Simulation summary

When η-Ti3NiAl2O is calculated with anisotropic Eliashberg theory in r2SCAN, the superconducting temperature by anisotropic Eliashberg theory in r2SCAN, with any correction for spin-orbit coupling is 0.5 K.
We ran r2SCAN+rVV10 on the (311) surface of Sr2AlNbO6 (Fm-3m) (remark: may be polar) and found that its surface energy is 2.60 J/m2.
When K2AgP (Cmcm, no. 63) (temperature: 300, mass of: K, mass: 23.0) is calculated with Boltzmann equation in r2SCAN, with K's mass set to 23, the mean lattice thermal conductivity at 300 K by the Boltzmann equation in r2SCAN, with one element's mass changed is 1.87 W/(m K), the lattice thermal conductivity in its best direction at 300 K by the Boltzmann equation in r2SCAN, with one element's mass changed is 2.19 W/(m K), the lattice thermal conductivity in its worst direction at 300 K by the Boltzmann equation in r2SCAN, with one element's mass changed is 1.54 W/(m K), the ratio of the best direction's lattice thermal conductivity to the worst's at 300 K by the Boltzmann equation in r2SCAN, with one element's mass changed is 1.42, the mean lattice thermal conductivity with one isotope of each element at 300 K by the Boltzmann equation in r2SCAN, with one element's mass changed is 1.88 W/(m K) and the mean width of the phonons, as a share of their frequency, at 300 K by the Boltzmann equation in r2SCAN, with one element's mass changed is 3.34 %.
When ilmenite CdSnO3 (R-3) is calculated with DFT (r2SCAN), the lattice thermal conductivity in r2SCAN with dispersion forces at 300 K in the best direction is 9.16 W/(m K).
We ran DFT (r2SCAN) on NdIrGe (Pnma, no. 62) and found that its volume is 20.1 Å³/atom.
We ran Boltzmann equation in r2SCAN on orthorhombic ZnGeN2 (Pna21) and found that its share of the lattice thermal conductivity that is tunnelling between modes at 300 K by the Boltzmann equation in r2SCAN is 0.00 %, its ratio of the best direction's lattice thermal conductivity to the worst's at 300 K by the Boltzmann equation in r2SCAN is 1.07, its lattice thermal conductivity in r2SCAN at 300 K in the worst direction is 61.9 W/(m K), its mean width of the phonons, as a share of their frequency, at 300 K by the Boltzmann equation in r2SCAN is 0.70 % and its mean lattice thermal conductivity at 300 K by the Boltzmann equation in r2SCAN is 63.95 W/(m K).
When CaGa2Te4 (I422, no. 97) is calculated with DFT (r2SCAN), the electronic permittivity by r2SCAN is 9.28.
When K3SbS4 (I-43m, no. 217) is calculated with DD-r2SCANH with spin-orbit coupling, the excess of the least direct gap over the band gap by DD-r2SCANH is 0.07 eV.